With HSE12, we obtain for LaPdPtGe2 (I-4m2) a calculated band-gap energy of 0.00 eV.
Calculations on ZnSc2SnN4 (Pm) (on the lattice of ZnGa2SnN4) with DFT (LDA) yield a calculated band-gap energy of 1.19 eV.
With DFT-PBEsol, we obtain for Ti2Te3 (R-3, rhombohedral) (-3% biaxial strain in the (10-10) plane) a calculated band-gap energy of 0.00 eV.
With sX-LDA, we obtain for C23H11F5O2S2 (P-1, triclinic) (at 1 GPa) a calculated band-gap energy of 1.74 eV.
Calculations on Ag2In2STe3 (C2, monoclinic) (at 1.5 GPa) with DFT (r2SCAN) yield a calculated band-gap energy of 0.67 eV.
With HSEsol, we obtain for BaSrTi2O6 (Cm, monoclinic) a calculated band-gap energy of 3.41 eV. In experiments on Ba0.5Sr0.5TiO3 (alloy, Pm-3m), the optical gap is 3.96 eV (film).
Calculations on Ag2SiTe3 (Cm, monoclinic) (+4.5% shear strain between [100] and [010]) with hybrid DFT (HSE06) yield a calculated band-gap energy of 0.00 eV.
With MGGAC, we obtain for bismuthinite (Bi2S3) (+3% biaxial strain in the (100) plane) a calculated band-gap energy of 1.94 eV. Experimentally, unstrained Bi2S3 (orthorhombic, Pnma) has a band gap of 1.3 eV.
With TM, we obtain for kyanite (Al2SiO5) (P-1, triclinic) (-1.5% uniaxial strain along [010]) a calculated band-gap energy of 5.92 eV. As measured, unstrained Al2SiO5 (kyanite, P-1) has a band gap of 9.4 eV (300 K, normal-incidence specular reflectance).
With PBE0, we obtain for antifluorite Li2S (Fm-3m) a calculated band-gap energy of 5.05 eV.
With N12-SX, we obtain for KBaHgSb (P-43m, cubic) a calculated band-gap energy of 1.23 eV.
With vdW-DF, we obtain for La3NbO7 (Pnma, orthorhombic) a calculated band-gap energy of 3.06 eV. When La3NbO7 (phase not stated) is measured, the band gap is 3.9 eV (powder).